First-principles data

Within r2SCAN, InAl₅PAs₅ (Cm, #8) is found to have an average volume per atom of 23.3 Å³/atom.

Within r2SCAN, Sc₁₂In₃Sn (P4/mmm, #123) (remark: doubtful: the average over energy may be far from the value at the Fermi level itself, and can even change the other way) is found to have a DOS near EF (about ±0.4 eV) of 1.465 states/eV per atom.

Within rev-vdW-DF2, an ultrathin sheet of MoSTe (Imm2, #44) (layer number N = 1) is found to have an energy of cleavage of 0.34 J m⁻².

Within r2SCAN, a (010)-oriented surface of Al₂Te₃ (Cc, #9) (6.3 Å thick layer) is found to have a surface energy of 0.32 J m⁻².

Within r2SCAN, Bi incorporated on the Se sublattice in Ni₃Se₄O₁₀Cl₂ (C2/m, #12) (sublattice concentration 1/8) (remark: not the ground state) is found to have a total spin magnetic moment of the cell of 11 Bohr magnetons and a highest spin moment of any atom of 1.652 Bohr magnetons.

Within PBEsol, SrInGaO₄ (Imma, #74) is found to have a mh* (harmonic average over directions) of 2.266 mₑ, a Hill shear modulus of 30.77 GPa, a Young's modulus (Voigt–Reuss–Hill average) of 85.65 GPa, a highest Γ-point phonon frequency of the simulation cell of 627.1 cm^-1, an enthalpy of mixing ΔH_mix from the Fd3̄m end members SrIn₂O₄ and SrGa₂O₄ of 6.956 meV atom⁻¹ and a ν_VRH of 0.392.

Al incorporated on the Pd sublattice in PdF₂ (Pa3̄, #205) (sublattice concentration 1/8) was studied in r2SCAN, where its unit-cell edge length a equals 5.265 Å, its avg. dopant–NN distance (6 neighbors) equals 1.826 Å and its ΔV_atom/V_atom equals -1.530 %.

Within r2SCAN, a (0001)-oriented surface of C40 TiSi₂ (P6₂22, #180) (4.4 Å thick layer) is found to have a DOS near EF (about ±0.2 eV) of 0.658 states/eV per atom.